DFT results

| formula | space group | case | functional | remark | result |
|---|---|---|---|---|---|
| TaN | P-62m | P trapped at a vacancy of Ta, the lowest of the inequivalent Ta sites, P next to 3 N | DFT-r2SCAN | not checked against measurements; the small cell strains the interstitial, raising its energy; includes the vacancy's move to another kind of site | binding energy of interstitial P to the vacancy (positive if they attract, without zero-point energy) 3.62 eV; binding energy of interstitial P to the vacancy (positive if they attract, with zero-point energy) 3.64 eV |
| TiN | Fm-3m | P trapped at a vacancy of Ti, P next to 3 N | PBEsol on rescaled r²SCAN geometries | not checked against measurements; the small cell strains the interstitial, raising its energy | binding energy of interstitial P to the vacancy (positive if they attract, without zero-point energy) 6.22 eV; binding energy of interstitial P to the vacancy (positive if they attract, with zero-point energy from r2SCAN) 6.23 eV |